* tetragonal V4LiC4 in I4/mmm, no. 139: r2SCAN meta-GGA calculated energy band gap 0.00 eV